Calculated properties

Within r2SCAN+rVV10 with HSE06 band edges, the ScPO₄ (110)/Nb₂O₅ (100) interface is found to have a valence-band offset (film minus the substrate) of -0.0881 eV and a conduction-band offset (film minus the substrate) of 2.51 eV. the Mg₂Ge (110)/SrBi₂O₄ (100) interface, fit 2 was studied in r2SCAN+rVV10 with HSE06 band edges, where its valence-band offset (film minus the substrate) equals 2.94 eV and its conduction-band offset (film minus the substrate) equals -0.168 eV. the BaTe (100)/Y₂Ti₂O₇ (100) interface was studied in r2SCAN+rVV10 with HSE06 band edges, where its valence-band offset (film minus the substrate) equals 2.65 eV and its conduction-band offset (film minus the substrate) equals 0.193 eV. Within r2SCAN+rVV10 with HSE06 band edges, P-3m1 HfS2(0001) on F-43m InAs(100) is found to have a valence-band offset (film minus the substrate) of -1.48 eV and a conduction-band offset (film minus the substrate) of 0.0711 eV. F-43m BeSe(100) on C2/c BiVO4(010) was studied in r2SCAN+rVV10 with HSE06 band edges, where its valence-band offset (film minus the substrate) equals 2.52 eV and its conduction-band offset (film minus the substrate) equals 2.72 eV. Within r2SCAN+rVV10 with HSE06 band edges, the SiO₂ (110) (I4̄2d)/InGaN₂ (010) [wurtzite (10-10)] interface is found to have a valence-band offset (film minus the substrate) of -2.97 eV and a conduction-band offset (film minus the substrate) of 3.27 eV. the BiOBr (001)/cubic PbTiO₃ (100) interface was studied in r2SCAN+rVV10 with HSE06 band edges, where its valence-band offset (film minus the substrate) equals -2.24 eV and its conduction-band offset (film minus the substrate) equals -2.15 eV. Within r2SCAN+rVV10 with HSE06 band edges, P-4m2 AlGaAs2(112) [zincblende (110)] on F-43m CdTe(110) is found to have a valence-band offset (film minus the substrate) of 0.195 eV and a conduction-band offset (film minus the substrate) of 0.653 eV. Within r2SCAN+rVV10 with HSE06 band edges, the GaS (0001)/Si (110) interface is found to have a valence-band offset (film minus the substrate) of -0.787 eV and a conduction-band offset (film minus the substrate) of 0.375 eV. Within r2SCAN+rVV10 with HSE06 band edges, the Ca₃SiO (001)/Mg₂Si (110) interface is found to have a valence-band offset (film minus the substrate) of 0.850 eV and a conduction-band offset (film minus the substrate) of 0.866 eV. the Sb₂S₃ (100)/HfGeTe₄ (010) interface was studied in r2SCAN+rVV10 with HSE06 band edges, where its valence-band offset (film minus the substrate) equals -0.964 eV and its conduction-band offset (film minus the substrate) equals 0.169 eV. Cmcm Gd3NbO7(100) on I-42d CuAlS2(110), fit 2 was studied in r2SCAN+rVV10 with HSE06 band edges (remark: 4f levels left out), where its valence-band offset (film minus the substrate) equals -2.17 eV and its conduction-band offset (film minus the substrate) equals -1.05 eV.